Calculated properties

Crystal & Case & Functional & Remark & E_ad (negative values indicate attraction to the surface) [eV] \\
\hline
RuCp2 adsorbed on dried amorphous SiO2, with strained, exposed Si and 1.4 free OH per nm² & coverage 0.69 per nm², intact & r2SCAN+rVV10 & this method missed its lab check; one small patch, and a learned potential made the glass; the surface is metastable, as it has a lower form & -0.81 \\